When W on Ga's site with added H near the interface of amorphous SiO2 on β-Ga2O3(-201) (2.6 Å inside β-phase Ga2O3 from interface #1) is calculated with r2SCAN (remark: one site in one model; not checked against measurements), the binding energy (positive if bound) relative to interstitial H 5.2 Å into the β-Ga2O3 (Fermi level at the VBM of β-Ga2O3) is -0.98 eV and the binding energy (positive if bound) relative to interstitial H 5.2 Å into the β-Ga2O3 (Fermi level at mid-gap of β-Ga2O3) is -0.65 eV.